Computed values

tetragonal AsNaZn (P4/nmm), substrate: InP(001) | r2SCAN | strain at the best simple match to InP(001): 0.8 % | strain at the best match to InP(001) that keeps its symmetry: 0.8 % | smallest cell that fits InP(001) within 2%: 17 Å²
monoclinic Al5Cr3Mn4O16 (P2), substrate: InP(001) | r²SCAN+U | strain at the best simple match to InP(001): 1.1 % | smallest cell that fits InP(001) within 2%: 35 Å²